formula & system & theory & remark & result \\
\hline
amorphous mixed oxide of indium, gallium and zinc in the atomic proportions 1:3:6 & H atom (neighbours Zn at 1.73 Å (which has 4 O), In at 2.03 Å (5 O); nearest O at 2.66 and 2.68 Å) at an O vacancy holding one H (charge 0; as H on metal; the missing O was bonded to 3 In and 1 Zn; nearest metals Zn at 2.3 Å, In at 2.3 Å, In at 2.3 Å, In at 2.6 Å and In at 3.0 Å) & DFT-r2SCAN & a learned potential made the glass; it may ionize in a larger cell; this form is never the stable one in HSE06 & net s spin on the atom (in its PAW sphere) 0.017 electrons \\
amorphous In-Ga-Zn oxide (In:Ga:Zn = 2:3:1) & Ga atom (neighbours O at 1.84, 1.87 and 1.98 Å; nearest metal Zn at 2.62 Å; 2.44 Å from the defect) with the most spin in its sphere at an O vacancy holding one H (charge 0; as H on metal; the missing O was bonded to 3 In; nearest metals In at 2.0 Å, In at 2.1 Å, Ga at 2.4 Å, In at 2.6 Å and Ga at 3.1 Å) & HSE06 on r2SCAN geometries & a learned potential made the glass; it may ionize in a larger cell; this form is never the stable one in HSE06 & net s spin on the atom (in its PAW sphere) 0.148 electrons; net p spin on the atom (in its PAW sphere) 0.120 electrons; net d spin on the atom (in its PAW sphere) 0.008 electrons \\
amorphous mixed oxide of indium, gallium and zinc in the atomic proportions 4:2:3 & H atom (neighbours Ga at 1.69 Å (which has 4 O), In at 1.91 Å (3 O); nearest O at 2.60 and 2.64 Å) at an O vacancy holding one H (charge 0; as H on metal; the missing O was bonded to 2 In and 1 Zn; nearest metals Zn at 1.9 Å, In at 1.9 Å, In at 2.9 Å, In at 2.9 Å and Ga at 3.2 Å) & DFT-r2SCAN & a learned potential made the glass; this form is never the stable one in HSE06 & net s spin on the atom (in its PAW sphere) 0.039 electrons \\
amorphous mixed oxide of indium, gallium and zinc in the atomic proportions 3:1:1 & Ga atom (neighbours O at 1.85, 1.85 and 2.03 Å; nearest metal In at 3.17 Å; 3.23 Å from the defect) with the most spin in its sphere at an O vacancy holding one H (charge 0; as H on metal; the missing O was bonded to 2 In and 2 Zn; nearest metals Zn at 1.8 Å, In at 2.1 Å, Zn at 2.5 Å, In at 2.5 Å and Zn at 3.7 Å) & DFT-r2SCAN & a learned potential made the glass; it may ionize in a larger cell; this form is never the stable one in HSE06 & net s spin on the atom (in its PAW sphere) 0.183 electrons; net p spin on the atom (in its PAW sphere) 0.125 electrons; net d spin on the atom (in its PAW sphere) 0.001 electrons \\
amorphous InGaZnO4 of low density (5.24 g/cm³) & In atom (neighbours O at 2.14, 2.15, 2.21, 2.21, 2.30 and 2.40 Å; nearest metal Ga at 3.14 Å; 4.56 Å from the defect) at an O vacancy holding one H (charge 0; as H on metal; the missing O was bonded to 2 Ga and 1 Zn; nearest metals Zn at 1.8 Å, Ga at 2.0 Å, Ga at 2.8 Å, Ga at 3.7 Å and Ga at 4.0 Å) & DFT-r2SCAN & a learned potential made the glass; this form is never the stable one in HSE06 & net s spin on the atom (in its PAW sphere) 0.004 electrons; net p spin on the atom (in its PAW sphere) 0.002 electrons; net d spin on the atom (in its PAW sphere) 0.001 electrons \\
gallium zinc oxide (amorphous, 1 Ga per 2 Zn) & Zn atom (neighbours O at 1.93, 2.00, 2.06 and 2.11 Å; nearest metal Zn at 2.70 Å; 3.72 Å from the defect) at an O vacancy holding one H (charge 0; as H on metal; the missing O was bonded to 1 Ga and 3 Zn; nearest metals Ga at 2.0 Å, Zn at 2.0 Å, Zn at 2.5 Å, Zn at 2.5 Å and Zn at 2.8 Å) & DFT-r2SCAN & a learned potential made the glass; this form is never the stable one in HSE06 & net s spin on the atom (in its PAW sphere) 0.003 electrons; net p spin on the atom (in its PAW sphere) 0.003 electrons; net d spin on the atom (in its PAW sphere) 0.003 electrons \\
amorphous mixed oxide of indium, gallium and zinc in the atomic proportions 1:1:4 & Zn atom (neighbours O at 1.92, 2.02 and 2.14 Å; H at 1.60 Å; nearest metal Zn at 2.99 Å; 1.6 Å from the defect) at an O vacancy holding one H (charge 0; as H on metal; the missing O was bonded to 1 Ga and 2 Zn; nearest metals Zn at 1.7 Å, Ga at 1.8 Å, Zn at 2.1 Å, Zn at 3.1 Å and Zn at 3.2 Å) & LAK on r2SCAN geometries & a learned potential made the glass; it may ionize in a larger cell; this form is never the stable one in HSE06 & net s spin on the atom (in its PAW sphere) 0.009 electrons; net p spin on the atom (in its PAW sphere) 0.014 electrons; net d spin on the atom (in its PAW sphere) 0.008 electrons \\
amorphous mixed oxide of indium, gallium and zinc in the atomic proportions 2:1:1 & In atom (neighbours O at 2.08, 2.14, 2.23, 2.26 and 2.27 Å; nearest metal In at 3.06 Å; 2.57 Å from the defect) at an O vacancy with one H 2.3 Å away (charge 0; as H on metal; the missing O was bonded to 4 In; the metals nearest to the vacant site are In at 1.9 Å, In at 2.3 Å, In at 2.6 Å, In at 2.8 Å and In at 3.5 Å) & DFT-r2SCAN & a learned potential made the glass; this form is never the stable one in HSE06 & net s spin on the atom (in its PAW sphere) 0.008 electrons; net p spin on the atom (in its PAW sphere) 0.006 electrons; net d spin on the atom (in its PAW sphere) 0.003 electrons \\
gallium zinc oxide (amorphous, 2 Ga per 1 Zn) & Zn atom (neighbours O at 1.90, 2.00, 2.02 and 2.09 Å; nearest metal Zn at 2.80 Å; 4.15 Å from the defect) at an O vacancy holding two H (charge +1; as H2; the missing O was bonded to 2 Ga and 2 Zn; nearest metals Ga at 2.2 Å, Ga at 2.3 Å, Zn at 2.3 Å, Zn at 2.4 Å and Zn at 3.4 Å) & HSE06 on r2SCAN geometries & a learned potential made the glass; this form is never the stable one in HSE06 & net s spin on the atom (in its PAW sphere) 0.002 electrons; net p spin on the atom (in its PAW sphere) 0.001 electrons; net d spin on the atom (in its PAW sphere) 0.001 electrons \\
indium gallium oxide (amorphous, 1 In per 5 Ga) & O atom (neighbours Ga at 1.92 Å (which has 3 O), In at 2.13 Å (6 O); H at 0.982 Å; 0.98 Å from the defect) at an O vacancy with one H 3.1 Å away (charge 0; as a hydroxyl; the missing O was bonded to 1 In and 2 Ga; the metals nearest to the vacant site are Ga at 1.5 Å, Ga at 1.5 Å, Ga at 3.0 Å, In at 3.0 Å and In at 3.4 Å) & DFT-r2SCAN & a learned potential made the glass; this form is never the stable one in HSE06 & net s spin on the atom (in its PAW sphere) 0.006 electrons; net p spin on the atom (in its PAW sphere) 0.062 electrons \\
amorphous mixed oxide of indium, gallium and zinc in the atomic proportions 3:2:1 & O atom (neighbours Ga at 1.87 Å (which has 3 O), In at 2.14 Å (5 O), In at 2.28 Å (6 O), In at 2.49 Å (5 O); 2.58 Å from the defect) at an O vacancy with one H 3.4 Å away (charge 0; as H on metal; the missing O was bonded to 2 In and 2 Ga; the metals nearest to the vacant site are Ga at 1.9 Å, In at 2.0 Å, Zn at 2.2 Å, Ga at 2.9 Å and Zn at 3.7 Å) & DFT-r2SCAN & a learned potential made the glass; this form is never the stable one in HSE06 & net s spin on the atom (in its PAW sphere) 0.008 electrons; net p spin on the atom (in its PAW sphere) 0.124 electrons \\
amorphous Ga-Zn oxide (Ga:Zn = 1:5) & Zn atom (neighbours O at 1.95, 1.99 and 2.01 Å; H at 1.74 Å; nearest metal Zn at 2.89 Å; 1.74 Å from the defect) at an O vacancy holding one H (charge 0; as H on metal; the missing O was bonded to 1 Ga and 2 Zn; nearest metals Ga at 1.6 Å, Zn at 1.9 Å, Zn at 1.9 Å, Zn at 2.9 Å and Ga at 3.2 Å) & LAK on r2SCAN geometries & a learned potential made the glass; it may ionize in a larger cell; this form is never the stable one in HSE06 & net s spin on the atom (in its PAW sphere) -0.005 electrons; net p spin on the atom (in its PAW sphere) -0.001 electrons; net d spin on the atom (in its PAW sphere) 0.020 electrons \\
indium gallium oxide (amorphous, 3 In per 1 Ga) & In atom (neighbours O at 2.12, 2.17, 2.18, 2.21, 2.22 and 2.32 Å; nearest metal In at 3.27 Å; 5.33 Å from the defect) at an O vacancy holding one H (charge 0; as H on metal; the missing O was bonded to 2 In and 1 Ga; nearest metals In at 2.0 Å, Ga at 2.2 Å, Ga at 2.9 Å, In at 3.3 Å and In at 3.6 Å) & DFT-r2SCAN & a learned potential made the glass; it may ionize in a larger cell; this form is never the stable one in HSE06 & net s spin on the atom (in its PAW sphere) 0.009 electrons; net p spin on the atom (in its PAW sphere) 0.002 electrons; net d spin on the atom (in its PAW sphere) 0.001 electrons \\
amorphous mixed oxide of indium, gallium and zinc in the atomic proportions 1:4:1 & Ga atom (neighbours O at 1.83, 1.87, 1.88 and 1.90 Å; nearest metal In at 3.11 Å; 6.9 Å from the defect) at an O vacancy holding one H (charge 0; as H on metal; the missing O was bonded to 1 In and 2 Ga; nearest metals Ga at 1.7 Å, Ga at 2.1 Å, In at 3.0 Å, Ga at 3.2 Å and Ga at 3.3 Å) & LAK on r2SCAN geometries & a learned potential made the glass; it may ionize in a larger cell; this form is never the stable one in HSE06 & net s spin on the atom (in its PAW sphere) 0.006 electrons; net p spin on the atom (in its PAW sphere) 0.004 electrons; net d spin on the atom (in its PAW sphere) 0.001 electrons \\
amorphous mixed oxide of indium, gallium and zinc in the atomic proportions 1:2:1 & Ga atom (neighbours O at 1.84, 1.90 and 1.96 Å; nearest metal Zn at 3.18 Å; 1.79 Å from the defect) with the most spin in its sphere at an O vacancy holding one H (charge 0; as H on metal; the missing O was bonded to 1 In, 1 Ga and 1 Zn; nearest metals Ga at 1.8 Å, Zn at 2.2 Å, In at 2.5 Å, Zn at 3.2 Å and Ga at 3.2 Å) & LAK on r2SCAN geometries & a learned potential made the glass; this form is never the stable one in HSE06 & net s spin on the atom (in its PAW sphere) 0.148 electrons; net p spin on the atom (in its PAW sphere) 0.093 electrons; net d spin on the atom (in its PAW sphere) 0.002 electrons \\
amorphous Ga-Zn oxide (Ga:Zn = 1:1) & H atom (neighbours Ga at 1.67 Å (which has 3 O), Ga at 1.79 Å (3 O); nearest O at 2.68 and 2.70 Å) at an O vacancy holding one H (charge 0; as H on metal; the missing O was bonded to 2 Ga and 1 Zn; nearest metals Ga at 1.9 Å, Ga at 2.0 Å, Zn at 3.4 Å, Ga at 3.7 Å and Ga at 3.7 Å) & LAK on r2SCAN geometries & a learned potential made the glass; this form is never the stable one in HSE06 & net s spin on the atom (in its PAW sphere) 0.001 electrons \\
amorphous In-Zn oxide (In:Zn = 1:1) & Zn atom (neighbours O at 1.86, 1.94 and 1.95 Å; nearest metal In at 2.90 Å; 2.14 Å from the defect) at an O vacancy with one H 2.7 Å away (charge 0; as H on metal; the missing O was bonded to 2 In and 1 Zn; the metals nearest to the vacant site are In at 1.7 Å, Zn at 2.1 Å, In at 2.2 Å, In at 3.1 Å and Zn at 3.7 Å) & LAK on r2SCAN geometries & a learned potential made the glass; this form is never the stable one in HSE06 & net s spin on the atom (in its PAW sphere) 0.002 electrons; net p spin on the atom (in its PAW sphere) 0.013 electrons; net d spin on the atom (in its PAW sphere) 0.018 electrons \\
indium zinc oxide (amorphous, 2 In per 1 Zn) & In atom (neighbours O at 2.06, 2.06, 2.19 and 2.20 Å; nearest metal Zn at 2.73 Å; 1.78 Å from the defect) with the most spin in its sphere at an O vacancy with one H 2.6 Å away (charge 0; as H on metal; the missing O was bonded to 3 In and 1 Zn; the metals nearest to the vacant site are In at 1.8 Å, Zn at 1.9 Å, In at 2.2 Å, In at 2.7 Å and In at 3.4 Å) & DFT-r2SCAN & a learned potential made the glass; the structure isn't a minimum in HSE06; it may ionize in a larger cell; this form is never the stable one in HSE06 & net s spin on the atom (in its PAW sphere) 0.057 electrons; net p spin on the atom (in its PAW sphere) 0.079 electrons; net d spin on the atom (in its PAW sphere) 0.014 electrons \\
amorphous Ga-Zn oxide (Ga:Zn = 5:1) & O atom (neighbours Ga at 1.84 Å (which has 4 O), Zn at 1.87 Å (4 O), Ga at 1.91 Å (3 O); 2.93 Å from the defect) at an O vacancy holding one H (charge 0; as H on metal; the missing O was bonded to 3 Ga; nearest metals Ga at 2.0 Å, Ga at 2.0 Å, Ga at 2.1 Å, Ga at 3.2 Å and Ga at 3.4 Å) & HSE06 on r2SCAN geometries & a learned potential made the glass; it may ionize in a larger cell; this form is never the stable one in HSE06 & net s spin on the atom (in its PAW sphere) 0.017 electrons; net p spin on the atom (in its PAW sphere) 0.035 electrons \\
amorphous Ga2O3 & H atom (neighbours Ga at 1.59 Å (which has 3 O), Ga at 2.19 Å (4 O); nearest O at 2.46 and 2.58 Å) at an O vacancy holding one H (charge 0; as H on metal; the missing O was bonded to 3 Ga; nearest metals Ga at 1.9 Å, Ga at 2.1 Å, Ga at 2.1 Å, Ga at 3.1 Å and Ga at 3.6 Å) & DFT-r2SCAN & a learned potential made the glass; this form is never the stable one in HSE06 & net s spin on the atom (in its PAW sphere) 0.001 electrons \\
indium gallium oxide (amorphous, 1 In per 2 Ga) & Ga atom (neighbours O at 1.84, 1.85 and 1.85 Å; nearest metal Ga at 3.14 Å; 1.63 Å from the defect) with the most spin in its sphere at an O vacancy (charge +1; the missing O was bonded to 1 In and 2 Ga; nearest metals Ga at 1.6 Å, In at 1.8 Å, Ga at 2.6 Å, Ga at 3.3 Å and In at 3.4 Å) & HSE06 on r2SCAN geometries & a learned potential made the glass; this form is never the stable one in HSE06 & net s spin on the atom (in its PAW sphere) 0.076 electrons; net p spin on the atom (in its PAW sphere) 0.100 electrons; net d spin on the atom (in its PAW sphere) 0.010 electrons \\
amorphous mixed oxide of indium, gallium and zinc in the atomic proportions 2:1:2 & In atom (neighbours O at 2.02, 2.08, 2.08 and 2.09 Å; nearest metal Ga at 3.17 Å; 6.15 Å from the defect) at an O vacancy holding one H (charge 0; as H on metal; the missing O was bonded to 2 In and 1 Ga; nearest metals Ga at 1.6 Å, In at 1.7 Å, Ga at 3.3 Å, In at 3.4 Å and Zn at 3.5 Å) & DFT-r2SCAN & a learned potential made the glass; it may ionize in a larger cell; this form is never the stable one in HSE06 & net s spin on the atom (in its PAW sphere) 0.001 electrons; net p spin on the atom (in its PAW sphere) 0.000 electrons; net d spin on the atom (in its PAW sphere) 0.000 electrons \\
indium gallium oxide (amorphous, 2 In per 1 Ga) & O atom (neighbours Ga at 1.83 Å (which has 3 O), Ga at 1.95 Å (5 O), In at 2.23 Å (6 O); 2.86 Å from the defect) at an O vacancy (charge +1; the missing O was bonded to 2 In and 1 Ga; nearest metals Ga at 1.8 Å, In at 2.1 Å, In at 2.3 Å, In at 3.2 Å and Ga at 3.3 Å) & DFT-r2SCAN & a learned potential made the glass; the structure isn't a minimum in HSE06; it may ionize in a larger cell; this form is never the stable one in HSE06 & net s spin on the atom (in its PAW sphere) 0.007 electrons; net p spin on the atom (in its PAW sphere) 0.051 electrons \\
amorphous In-Ga oxide (In:Ga = 1:1) & In atom (neighbours O at 2.15, 2.15, 2.16, 2.19, 2.25 and 2.27 Å; nearest metal Ga at 3.24 Å; 3.62 Å from the defect) at an O vacancy with one H 3.4 Å away (charge 0; as H on metal; the missing O was bonded to 3 In and 1 Ga; the metals nearest to the vacant site are In at 1.6 Å, Ga at 2.2 Å, In at 2.3 Å, In at 3.3 Å and Ga at 3.6 Å) & DFT-r2SCAN & a learned potential made the glass; this form is never the stable one in HSE06 & net s spin on the atom (in its PAW sphere) 0.001 electrons; net p spin on the atom (in its PAW sphere) 0.001 electrons; net d spin on the atom (in its PAW sphere) 0.001 electrons \\